Computed values

formula, symmetry, system, theory, remark, result
AsSb, "C2/m, monoclinic", -, HSE12s, -, density of states N(E) averaged over approximately E_F ± 0.2 eV 0.050 states/eV per atom
infinite-layer SrCuO2, "P4/mmm, tetragonal", -1.2% biaxial strain in the (100) plane, LAK, -, density of states N(E) averaged over approximately E_F ± 0.2 eV 0.174 states/eV per atom; mean magnitude of the group velocity on the Fermi surface 6.861 10⁵ m/s
NbAg3, "Fm-3m, cubic", -, PBEsol+SOC, -, density of states N(E) averaged over approximately E_F ± 0.2 eV 0.451 states/eV per atom
YCr2Ge2, "I4/mmm, tetragonal", -, SCAN, -, density of states N(E) averaged over approximately E_F ± 0.2 eV 0.388 states/eV per atom; largest atomic spin magnetic moment 3.400 Bohr magnetons
Ta2MnIn, "P4/mmm, tetragonal", on the lattice of Hf2MnIn, vdW-DF2, -, density of states N(E) averaged over approximately E_F ± 0.2 eV 1.211 states/eV per atom; mean magnitude of the group velocity on the Fermi surface 2.562 10⁵ m/s
MoRh3Al2, "P4/mmm, tetragonal", -, LDA, "doubtful: the average over energy may be far from the value at the Fermi level itself, and can even change the other way", density of states N(E) averaged over approximately E_F ± 0.2 eV 0.402 states/eV per atom
Au2SnSb, P4/mmm, -, rSCAN, -, density of states N(E) averaged over approximately E_F ± 0.2 eV 0.429 states/eV per atom; mean magnitude of the group velocity on the Fermi surface 11.80 10⁵ m/s
Sr4AuZn3, "Pmm2, orthorhombic", -2% biaxial strain in the (001) plane, r2SCAN+D4+SOC, -, density of states N(E) averaged over approximately E_F ± 0.2 eV 0.716 states/eV per atom
K2TaBr6, Fm-3m, -1.5% biaxial strain in the (001) plane, PBEsol, -, density of states N(E) averaged over approximately E_F ± 0.2 eV 0.852 states/eV per atom; strain energy 1.066 meV/atom; mean in-plane normal stress in the tension-positive convention -0.379 GPa
Ni2Te, P63/mmc, -, MS0, -, density of states N(E) averaged over approximately E_F ± 0.2 eV 0.671 states/eV per atom
LuNiPd3In, "R3m, rhombohedral", -, r2SCAN, -, density of states N(E) averaged over approximately E_F ± 0.2 eV 0.562 states/eV per atom
Mn6BGe2, "P-62m, hexagonal", "+1.5% uniaxial strain along [11-20], other dimensions held", PBEsol, -, density of states N(E) averaged over approximately E_F ± 0.2 eV 0.724 states/eV per atom; spin polarization near the Fermi level 67.27 %; largest atomic spin magnetic moment 2.442 Bohr magnetons; strain energy 2.019 meV/atom; axial stress under uniaxial loading (tensile positive) 4.472 GPa
hcp Ta, -, -, HSE06, -, density of states N(E) averaged over approximately E_F ± 0.2 eV 1.020 states/eV per atom; mean magnitude of the group velocity on the Fermi surface 5.990 10⁵ m/s
Co3NiCu2, "P4mm, tetragonal", -, LDA, -, density of states N(E) averaged over approximately E_F ± 0.2 eV 1.015 states/eV per atom; spin polarization near the Fermi level -62.81 %; largest atomic spin magnetic moment 1.535 Bohr magnetons
HfIr5Al4, "P4/mmm, tetragonal", -, TPSS, -, density of states N(E) averaged over approximately E_F ± 0.2 eV 0.227 states/eV per atom
Mn2FeGa, "P4/mmm, tetragonal", -, WC, -, density of states N(E) averaged over approximately E_F ± 0.2 eV 0.814 states/eV per atom; mean magnitude of the group velocity on the Fermi surface 2.575 10⁵ m/s; spin polarization near the Fermi level 1.08 %; largest atomic spin magnetic moment 1.890 Bohr magnetons; MAE per atom (> 0 for easy axis) 0.122 meV/atom; MAE density (easy axis if positive) 1.662 MJ/m³
Ni2GeSi, "Pmc21, orthorhombic", +0.8% uniaxial strain along [100], r2SCAN, "doubtful: the k-mesh, or the interpolation on it, may be too coarse", density of states N(E) averaged over approximately E_F ± 0.2 eV 0.272 states/eV per atom
Pd2Zn3, P-3m1, -, HSE06, -, density of states N(E) averaged over approximately E_F ± 0.2 eV 0.274 states/eV per atom
Mn2Fe3Sn3, Pmmm, on the lattice of Mn2Fe3Ga3, r2SCAN, -, density of states N(E) averaged over approximately E_F ± 0.2 eV 0.532 states/eV per atom; spin polarization near the Fermi level -12.79 %; largest atomic spin magnetic moment 2.992 Bohr magnetons
Dy2BiO2, "I4/mmm, tetragonal", at 10 GPa, PBEsol, -, density of states N(E) averaged over approximately E_F ± 0.2 eV 2.692 states/eV per atom; spin polarization near the Fermi level -95.52 %; largest atomic spin magnetic moment 4.769 Bohr magnetons
Ta2Co2Al, "P4/mbm, tetragonal", -1.5% biaxial strain in the (001) plane, LDA, -, density of states N(E) averaged over approximately E_F ± 0.2 eV 0.601 states/eV per atom; mean in-plane normal stress in the tension-positive convention -4.183 GPa
Cu2HgPbSeTe3, "Cm, monoclinic", -, PBEsol, -, density of states N(E) averaged over approximately E_F ± 0.2 eV 0.269 states/eV per atom
Bi2O2Te, I4/mmm, "+2.4% biaxial strain in the (100) plane, other dimensions held", PBEsol, -, density of states N(E) averaged over approximately E_F ± 0.2 eV 0.065 states/eV per atom; strain energy 10.80 meV/atom; mean in-plane normal stress in the tension-positive convention 3.686 GPa
Ta2TiSiC4, P3m1, -1% biaxial strain in the (10-10) plane, vdW-DF-C09, -, density of states N(E) averaged over approximately E_F ± 0.2 eV 0.446 states/eV per atom
NiAg2Sn3, P3m1, -, SCAN, -, density of states N(E) averaged over approximately E_F ± 0.2 eV 0.520 states/eV per atom
Pt3Si, "C2/m, monoclinic", -2% biaxial strain in the (100) plane, PBEsol, -, density of states N(E) averaged over approximately E_F ± 0.2 eV 0.238 states/eV per atom; strain energy 12.17 meV/atom; mean in-plane normal stress in the tension-positive convention -6.538 GPa
Cu2AuTe6, P-31m, -, OFR2, -, density of states N(E) averaged over approximately E_F ± 0.2 eV 0.498 states/eV per atom
CuZn, "Pmmn, orthorhombic", -, PBEsol+SOC, -, density of states N(E) averaged over approximately E_F ± 0.2 eV 0.265 states/eV per atom
HfPd8, I4/mmm, +2% uniaxial strain along [001], WC, -, density of states N(E) averaged over approximately E_F ± 0.2 eV 0.967 states/eV per atom
Cd3BN3, "P4/mmm, tetragonal", -, OFR2, -, density of states N(E) averaged over approximately E_F ± 0.2 eV 0.083 states/eV per atom
NiAs-type AlAs, P63/mmc, -2% biaxial strain in the (0001) plane, r2SCAN+D3(BJ), -, density of states N(E) averaged over approximately E_F ± 0.2 eV 0.186 states/eV per atom; mean magnitude of the group velocity on the Fermi surface 6.215 10⁵ m/s; mean in-plane normal stress in the tension-positive convention -3.546 GPa
Zr2TiRh3, "Immm, orthorhombic", -, BEEF-vdW, -, density of states N(E) averaged over approximately E_F ± 0.2 eV 0.512 states/eV per atom